crystal, case, theory, remark, reaction energy with each species adsorbed separately [eV]
reaction Al(Me-amd)* → Al* + Me-amd* on Ru(0001), "Me-amd: N,N'-dimethylacetamidinate", RPBE//rev-vdW-DF2, this method puts whole depositions too far uphill, 0.04
CH3OH + O → CH3O + OH reaction with all species adsorbed on Mo(111), -, r2SCAN+rVV10//rev-vdW-DF2, not checked against measurements, -0.61